{"compound": "Sn2GeOsS4", "space_group": "P1", "method": "r2SCAN", "atomic volume [Å^3/atom]": 21.3}
{"compound": "TiZr2O3", "space_group": "P-6", "method": "r2SCAN+U", "atomic volume [Å^3/atom]": 12.1}